Computed values

DFT-PBEsol predicts that the zirconium titanium vanadium carbide ZrTi₂VC₄ (C2/m) (biaxially strained by -1.2% in the (001) plane) has an elastic strain energy of 5.727 meV/atom and a mean in-plane stress σ_∥ (positive = tensile) of -7.324 GPa. TM predicts that Fe2NiAl3 (P4/mmm) has a mean density of states in a window of roughly ±0.2 eV centred on E_F of 0.774 states/eV per atom, a spin polarization near the Fermi level of -58.72 % and a highest spin moment of any atom of 0.456 μB.